Calculated properties

| compound | system | method | remark | result |
|---|---|---|---|---|
| chd adsorbed on Mo(111) | chd: 1,3-cyclohexadiene | optB88-vdW//rev-vdW-DF2 | the same calculation in rev-vdW-DF2 missed its lab check on binding energies | adsorption Gibbs free energy ΔG_ads(T, p) at T = 200 °C and p = 10 Pa, harmonic approximation -1.07 eV; adsorption Gibbs free energy ΔG_ads(T, p) at T = 300 °C and p = 10 Pa, harmonic approximation -0.79 eV; adsorption Gibbs free energy ΔG_ads(T, p) at T = 400 °C and p = 10 Pa, harmonic approximation -0.51 eV |
| 3C-SiC crystal (F-43m) with 1.8×10²¹ antimony atoms per cubic centimeter incorporated on 3.7% of its silicon sites | periodic array of neutral dopants, at the undoped r2SCAN lattice | r²SCAN | not checked against measurements | change in Fermi level penetration into the conduction band caused by the spin–orbit interaction (undoped host, rigid-band model, matched electron concentration) 0.000 eV |
| Ga₂O₃ in the amorphous phase | O atom (bonded to 4 Ga at 1.86 to 2.08 Å), defect-free, quenched sample 4 | r²SCAN | such values missed their lab check; a learned potential made the glass | ¹⁷O quadrupole coupling C_Q (eQV_zz/h) 4.37 MHz; EFG asymmetry parameter η 0.12 |
| amorphous SiO2 with 4.1 OH per nm² | reaction MoF6 → MoF5* + F* at a full inhibitor layer of (dimethylamino)trimethylsilane (bound by SiMe3(NMe2) + H* → SiC3H9* + C2H7N; 2.8 per nm²), 1.45 nm² cell, gas at 10 Pa | transition-state theory on rev-vdW-DF2//r²SCAN+rVV10 | not checked against measurements; from a constrained structure, not a true saddle; includes a rearrangement of the surface; one patch of a glass that a learned potential made; the product can fall back, so it assumes a further step that takes 1 s; the slab has a lower form; with estimated vibrations | log10 of net reaction events per site per second at 250 °C, disregarding competing reactions -18.5; log10 of net reaction events per site per second at 400 °C, disregarding competing reactions -17.1; log10 of net reaction events per site per second at 550 °C, disregarding competing reactions -16.2 |
| [Pb(C₂H₃O₂)(H₂O)₃]+ (solvent: water) | roughly square pyramidal, singlet, ligand bound by 2 carboxyl O; ligand, in any protonation state: acetate | ωB97M-V/SMD//B3LYP-D4 with 12 explicit outer waters | - | sum of IAO charges on the outer-shell water molecules 0.24 e |
| Gd–Ge co-doped polar o-phase Hf₀.₅Zr₀.₅O₂ (Pca2_1) with Gd on 12.5% and Ge on 6.25% of cation sites, compensated by vacancies on 3.12% of O sites | stress-free, one quasi-random Hf13Zr13Gd4Ge2O62 cell, single domain, axis 1 the long one and 3 along the polarization as counted from fluorite | r²SCAN | not checked against measurements | C11 312 GPa; C22 359 GPa; C33 355 GPa; C23 123 GPa; C13 103 GPa; C12 128 GPa |
| gaseous Ru(CO)2 | name: dicarbonylruthenium | ωB97X-D3(BJ) | - | ZPE 0.453 eV; lowest harmonic frequency 113 1/cm; max. harmonic vib. freq. 2116 1/cm |
| amorphous Si₂N₂O surface model with NH₂, OH and NH groups at respective areal densities of 1.7, 3.4 and 3.4 nm⁻² | reaction O-[C3H9Si]* + HfCl4 → O-HfCl3* + [C3H9Si]Cl at a full inhibitor layer of (dimethylamino)trimethylsilane (bound by SiMe3(NMe2) + H* → SiC3H9* + C2H7N; 2.5 per nm²), less one molecule per cell,, 1.18 nm² cell, gas at 10 Pa | transition-state theory on rev-vdW-DF2//r²SCAN+rVV10 | not checked against measurements; its edge-sharing tetrahedra may be unusually reactive; one patch of a glass that a learned potential made; the slab has a lower form; with estimated vibrations | log10 of the rate constant from the adsorbed state in s⁻¹ at 250 °C -2.8 |
| reaction cyclo[C(CCH3)CCHCHCH]* → cyclo[CCCHCHCH]* + CH3C* on Si-terminated CoSi2(111) | - | r²SCAN+rVV10//rev-vdW-DF2 | the same calculation in rev-vdW-DF2 missed its lab check | activation energy from the adsorbed reactant 1.35 eV |
| elementary step cyclo[C(CHCH)CHCHCHCH]* → cyclo[C(CCH)CHCHCHCH]* + H* on the Al/Co-terminated CoAl(110) surface | - | rev-vdW-DF2 | this method missed its lab check | activation energy from the adsorbed reactant 0.70 eV |
| additional Cl atom in a-Ti₃₇Al₂₇C₃₆ | in one cell, at the most stable site, with nearby atoms Ti 2.41, Al 2.43, Ti 2.56, Ti 2.67, Ti 3.06 Å away, without zero-point energy | RPBE on rescaled r²SCAN geometries | not checked against measurements; a learned potential made the glass | solution energy per atom at the most stable site relative to Cl₂ gas -0.50 eV |
| reaction Ru(acac)* + H* → Ru* + Hacac* on Ru(10-11) | Hacac: acetylacetone (enol), acac: acetylacetonate | optB88-vdW//rev-vdW-DF2 | this method puts whole depositions too far uphill; close to its periodic image, so may depend on the cell's size | reaction energy for separately adsorbed reactants and products 0.61 eV |
| L12 HfIr₃ | r2SCAN structure | r²SCAN | - | Sharvin conductance per unit area through the (001) plane 0.905 ×10¹⁵ S/m²; Sharvin conductance per unit area through the (110) plane 0.874 ×10¹⁵ S/m²; Sharvin conductance per unit area through the (111) plane 0.882 ×10¹⁵ S/m² |
| simulation model 2 of a non-crystalline SiO₂ layer over non-crystalline InGaZnO₄ | mean line of the regular O atoms inside the amorphous InGaZnO4 in a stack | HSE06 ΔSCF | one small model of the interface | EB(O 1s) with respect to the VBM of a-InGaZnO₄, calibrated with a single experimental peak 527.93 eV |
| wurtzite-type AlN(0001) capacitor with Ni-terminated NiAl(001) electrodes at zero bias | 8 cation planes thick, CsCl-type NiAl strained to fit the film, abrupt single-domain model | PBEsol with a finer k-mesh on r²SCAN+rVV10 geometries | the same calculation in HSE06 missed its lab check; the electrode is strained by up to 6.0% | Φn (P pointing away from the interface) 2.90 eV; φBn at the interface where P points from the film into the electrode 2.33 eV; p-type Schottky barrier with polarisation pointing away from the interface 1.31 eV; hole barrier height for polarization directed toward the interface 1.88 eV |
| MgO with the sodium chloride structure | (111) film clamped to the lattice of VN, space group R-3m | DFT-LDA | not checked against measurements | calculated band gap 5.4 eV |